Simulation summary

columbium in Im-3m, Y at a substitutional site (Y_Nb) / GGA-PBEsol (remark: this method makes the host too soft in shear; this method missed its lab check) / dE_f/dε for biaxial strain in the (110) plane, tension positive -47 meV/% / strain derivative of the defect formation energy under uniaxial tension along [100] -29 meV/%